Simulation summary

[transition-state theory on HSE06-D3(BJ)//r²SCAN+rVV10] methylated amorphous SiO₂ as a model for SiOCH, with 2.8 Si–CH₃ nm⁻² and 1.4 OH nm⁻², reaction Ru(tmm)(CO)3 → Ru(tmm)(CO)2* + CO (Ru(tmm)(CO)3 = tricarbonyl(trimethylenemethane)ruthenium) at a full inhibitor layer of HCOOH (bound by HCOOH + OH* → CHO2* + H2O; 1.4 per nm²), less one molecule per cell,, cell footprint 1.45 nm², gas pressure set to 10 Pa (remark: not checked against measurements; one patch of a glass that a learned potential made; the slab may have a lower form; with estimated vibrations): Ea,des of the gaseous product at 250 °C (Arrhenius) = 0.24 eV, 250 °C desorption rate constant of the gaseous product, as log10(k/s⁻¹) = 11.7
[ωB97M-V//ωB97X-D3(BJ)] the gas-phase dissociative ionization e⁻ + 2-C5F8 → CF3CFCCCF3⁺ + F + 2 e⁻, parent molecule: octafluoro-2-pentyne: thermodynamic threshold (T = 0 K) = 13.70 eV
[HSE06-D3//r²SCAN+rVV10] HfCp(NMe2)3 adsorbed on Si(100)-(2×1), with one H on each dimer atom, intact molecule, surface coverage 0.85 nm^-2 (remark: not checked against measurements): binding energy to the surface (negative if bound) = -0.79 eV
[LDA] Gd/Nb co-substituted HfO₂ (monoclinic, P21/c) with cation fractions of 6.25% and 6.25%, respectively, unstressed, disorder represented by a single Hf₂₈Gd₂Nb₂O₆₄ quasirandom cell (remark: not checked against measurements): shortest pseudocubic lattice parameter = 5.062 Å, second-longest pseudocubic lattice parameter = 5.159 Å, longest pseudocubic lattice constant = 5.222 Å
[r²SCAN+rVV10] zinc- and titanium-codoped wurtzite Al₀.₆₇Sc₀.₃₃N, with 4.17% and 4.17% of cation sites occupied, respectively, unstressed, disorder represented by a single Al₂₈Sc₁₆Ti₂Zn₂N₄₈ quasirandom cell: static k value perpendicular to the c-axis at fixed strain = 9.87, static dielectric constant parallel to c at constant strain, ε∥^S = 14.11
[r²SCAN + SOC + Boltzmann transport with a constant mean free path] tetragonal LaNiBN (space group P4/nmm, tetragonal), at the r2SCAN equilibrium geometry (remark: the same calculation in r2SCAN missed its lab check): ordinary low-field Hall coefficient RH for B ∥ a at 295 K (negative for electrons) = -3.08 ×10⁻¹⁰ m³/C, normal Hall coefficient at 295 K in a weak magnetic field parallel to c (negative for n-type conduction) = -0.089 ×10⁻¹⁰ m³/C, 295 K ordinary Hall coeff. (low field, avg. over directions, − for electrons, + for holes) = -2.08 ×10⁻¹⁰ m³/C
[detailed balance with unit sticking on RPBE//rev-vdW-DF2] NO adsorbed on IrAl(110) exposing both Al and Ir atoms (remark: the same calculation in rev-vdW-DF2 missed its lab check on binding energies): log10 k_des (s⁻¹) at 200 °C = 0.1, log10 k_des (s⁻¹) at 300 °C = 2.9, log10 k_des (s⁻¹) at 400 °C = 4.8
[HISS] V_O near the m-HfO₂(001)/a-SiO₂ interface, mixed Hf/Si coordination (1 Hf, 1 Si), 0.6 Å inside a-SiO₂ from interface 1 (remark: one site in one model; shallow levels aren't counted): equilibrium defect charge state for EF at the monoclinic HfO₂ VBM = 2 e, stable charge with the Fermi level at the CBM of monoclinic HfO₂ = -1 e
[LAK + Landauer transport] Cu at the (112̄4)[11̄00] symmetric tilt grain boundary in hcp Ru, substituted for Ru, areal solute concentration 3.1 atoms/nm² (remark: the same calculation in r2SCAN missed its lab check on pure metals' clean boundaries; may not be converged): impurity-induced excess boundary resistance (resistance × area) = -0.075 fΩ m², specific resistance = 0.674 fΩ m², average electron reflection coefficient = 54.4 %, Landauer conductance per unit cross-sectional area = 0.8068 ×10¹⁵ S/m²
[PBE0-D3(BJ)/SMD//B3LYP-D4] reaction of the F⁻ anion with SiF₃–OSi(OH)F₂ (model compound for SiO₂) that cleaves the Si–O linkage in water, 3 additional explicit water molecules, 1 M etchant, associative mechanism (remark: this method missed its lab check; the vibrations don't confirm a saddle): G(TS4) − G(separated reactants) for Si-O cleavage at 25 °C = -10.9 kJ mol⁻¹
[r2SCAN] cubic tantalum(IV) carbide (TaC) (space group Fm3̄m, cubic), bound F–vacancy pair, with the vacancy on the C site,, F coordination: 6 Ta + 12 C: energy quantum of the softest of the three localised fluorine vibrations with the host held fixed = 21 meV, second-lowest of the three local vibrational mode energies of F (host atoms fixed) = 21 meV, highest vibrational mode energy ħω of F (host atoms fixed) = 21 meV
[r²SCAN+rVV10] bare (0001) face of alpha-phase Al₂O₃, reaction Al* + Ga(CH3)3(g) → [1 Ga in Al's place]* + Al(CH3)3(g) at a top Al atom (originally bonded to 3 O), 1.37 nm^2 surface supercell (remark: not checked against measurements): conversion reaction energy = 2.24 eV
[r2SCAN] substitutional Mo at the Ru site of the Σ5 (310)[001] symmetric tilt grain boundary in CsCl-type RuAl, one Ru atom replaced by solute per 0.84 nm² of GB, 0.6 Å from the boundary plane (remark: not checked against measurements): segregation energy relative to a substitutional site in bulk RuAl (negative = favorable segregation) = -0.59 eV
[r2SCAN] amorphous ternary oxide containing indium and zinc in a mole ratio of 1 to 1, Zn atom (neighbours O at 1.92, 1.96 and 2.00 Å; H at 1.69 Å; nearest metal Zn at 3.01 Å; 1.69 Å from the defect) at interstitial H (charge -1; as H on metal; nearest metals Zn at 1.7 Å, Zn at 1.8 Å, In at 2.2 Å, Zn at 3.3 Å and Zn at 3.3 Å) (remark: not checked against measurements; a learned potential made the glass; usually not the lowest form at this charge; includes a lasting rearrangement of the glass; without the cell's charged background, about 0.2 eV higher per unit of positive charge; with the core hole its sign may differ): Zn 1s binding energy shift without final-state effects, relative to the Zn average in the defect-free film = 0.35 eV, initial-state Zn 1s core-level binding energy shift relative to the same atom in the defect-free structure = 0.46 eV
[CCSD(T)//ωB97X-D3(BJ)] gas-phase ion-pair dissociation e⁻ + SiHCl₃ → SiCl₃⁺ + H⁻ + e⁻ (remark: not checked against measurements): thermodynamic threshold (T = 0 K) = 11.05 eV
[rev-vdW-DF2] loss of the acetylacetonate ligand from Al(N(CH₃)₂)(acac)* to give Al(N(CH₃)₂)* and acac* on Al/Co-terminated CoAl(110), acac: acetylacetonate (remark: DFT didn't follow the whole path): TS Al···O distance (bond cleavage) = 2.37 Å, magnitude of the imaginary vibrational wavenumber at the saddle point, slab kept rigid = 22 1/cm, net QTAIM charge on the adsorbate in the transition state = -1.05 e, ZPE correction to the forward barrier = -0.10 eV
[LAK on r²SCAN geometries] amorphous In-Ga-Zn oxide (In:Ga:Zn = 5:1:6), O atom (bonded to 2 In and 1 Zn; to 2 In and 2 Zn without the defect; 2.74 Å from the defect) at an O vacancy (charge +2; the missing O was bonded to 2 In and 1 Zn; nearest metals Zn at 2.1 Å, In at 2.4 Å, In at 2.4 Å, Zn at 3.0 Å and In at 3.3 Å) (remark: such values missed their lab check; a learned potential made the glass; includes a lasting rearrangement of the glass): C_Q (e²qQ/h) of ¹⁷O = 4.36 MHz
[r²SCAN ΔSCF on HSE06 geometries] Al₂O₃ on (001)-oriented Ge, O atom (bonded to 2 Ge at 1.91 Å and 1 Al at 1.91 Å; 0.5 Å into the amorphous Al2O3 from the interface) in a stack (remark: atoms' shifts narrowly missed their lab check; one small model of the interface): O 1s core-level shift with respect to the mean binding energy in the a-Al₂O₃ interior = 0.57 eV
[PBE0-D3(BJ)//ωB97X-D3(BJ)] reaction Sn(SH)₄(g) + e⁻ → Sn(SH)₃⁺(g) + SH⁻(g) + e⁻ (remark: not checked against measurements): thermodynamic threshold (T = 0 K) = 7.85 eV
[r2SCAN] Al at the Σ5 (001) twist grain boundary in bcc Mo, substituting on the most compressed Mo site, one solute atom per 0.99 nm² (remark: this method missed its lab check): dopant or impurity segregation energy, bulk Mo substitutional site as zero (negative if trapped) = -0.11 eV
[ωB97M-V//ωB97X-D3(BJ)] gaseous SbOF2, name: difluorooxoantimony: change in anion energy upon geometry optimization from the neutral structure = -0.43 eV
[ωB97M-V/SMD//B3LYP-D4] peracetic acid-mediated oxidation of the Si–H bond of SiH(GeH₃)₂-H (a molecular model of SiGe) in water, one-step oxidation pathway at c_etchant = 1 M, model with 3 additional explicit H₂O (remark: this method missed its lab check): complexation free energy at 25 °C (reactant complex minus separated reactants) = 23.2 kJ mol⁻¹, relative Gibbs energy of the post-reaction complex (25 °C, separated reactants as zero) = -388.2 kJ mol⁻¹
[ωB97M-V without VV10//ωB97X-D3(BJ)] gaseous B(vinyl)3, name: trivinylborane (remark: not checked against measurements): static isotropic electronic polarizability α_iso = 14.0 Å^3
[r²SCAN + SOC + Boltzmann transport with a constant relaxation time] trigonal YAl₂Si₂ (space group P3̄m1, trigonal), at the r2SCAN equilibrium geometry (remark: the same calculation in r2SCAN missed its lab check on Hall coefficients for a constant mean free path; so anisotropic that a polycrystal's value can lie far from the mean): ordinary low-field Hall coefficient RH for B ∥ a at 295 K (negative for electrons) = -1.71 ×10⁻¹⁰ m³/C, normal Hall coefficient at 295 K in a weak magnetic field parallel to c (negative for n-type conduction) = -2.09 ×10⁻¹⁰ m³/C, 295 K ordinary Hall coeff. (low field, avg. over directions, − for electrons, + for holes) = -1.84 ×10⁻¹⁰ m³/C
[r²SCAN-D4//ωB97X-D3(BJ)] gas-phase dissociative ionization e⁻ + AlCl2(hfac) → AlCl2 + hfac⁺ (rearranged) + 2 e⁻, hfac: hexafluoroacetylacetonato (remark: not checked against measurements): thermodynamic threshold (T = 0 K) = 15.86 eV
[r²SCAN with HSE06 band edges] rutile tin(IV) oxide, point defect Agᵢ (remark: a lower state may be missing; a further charge may be stable): most positive stable charge = 3 e, lower limit of the stable charge states = 0.00 e
[r2SCAN] amorphous ternary oxide containing indium and gallium in a mole ratio of 1 to 1, Ga atom (bonded to 5 O; 2.79 Å from the defect) at interstitial H (charge -1; as a hydroxyl; nearest metals Ga at 2.5 Å, In at 2.6 Å, Ga at 2.8 Å, In at 3.2 Å and In at 3.3 Å) (remark: such values missed their lab check; a learned potential made the glass; metals trap two of the electrons, and in HSE06 such forms are almost never as stable as charge +1): ⁷¹Ga quadrupole coupling constant (C_Q) = 17.4 MHz, quadrupolar asymmetry parameter ηQ = 0.82
[ωB97X-D3(BJ)] gaseous SnF(NH2)3⁻, doublet, anion of: triamidofluorotin: net atomic charge of tin in the Hirshfeld scheme = 0.32 e, net atomic charge of fluorine in the Hirshfeld scheme = -0.43 e, algebraically smallest sum of Hirshfeld atomic charges over one amido ligand = -0.31 e, highest sum of Hirshfeld atomic charges within one amido ligand = -0.29 e, integrated spin density on the Sn atom (Hirshfeld partitioning) = 0.57, integrated spin density on the F atom (Hirshfeld partitioning) = 0.10
[r²SCAN-D4/SMD//B3LYP-D4] aqueous cleavage of the Si-Si bond of SiH(OH)-SiH2 in the ring SiH(OH)(SiH2)4 (a cluster model of amorphous silicon) by HF2⁻, 3 additional explicit water molecules, 1 M etchant, associative mechanism (remark: this method missed its lab check): Gibbs free energy barrier at 25 °C (largest rise from the reactants or any preceding minimum) = 49.0 kJ mol⁻¹, log10 of the per-bond transition state theory rate in s⁻¹ at 25 °C in 1 M etchant = 4.2
[r²SCAN with HSE06 band edges] β-gallium sesquioxide, point defect N_O, Wyckoff letter i, multiplicity 4, bonded to 3 Ga, mean bond length 1.87 Å (remark: the host's gap may be too narrow; this method missed its lab check): (0/+) CTL above the VBM = 1.39 eV, (0/+) CTL below the CBM = 2.81 eV, (−/0) CTL above the VBM = 3.03 eV, (−/0) CTL below the CBM = 1.16 eV; vs lab value: Ga2O3 (β, C2/m): defect level above the valence band = 0.165 eV (film, for N, acceptor)
[B2GP-PLYP-D3(BJ)//ωB97X-D3(BJ)] gas-phase ion-pair dissociation e⁻ + CoH₂ → CoH⁺ + H⁻ + e⁻ (remark: not checked against measurements): thermodynamic threshold (T = 0 K) = 9.84 eV
[ωB97M-V//ωB97X-D3(BJ)] gas-phase dissociation IrCp(CO)(NMe3)⁺ → IrCp(CO)⁺ + NMe3 (remark: not checked against measurements): dissociation energy D_0 = 2.74 eV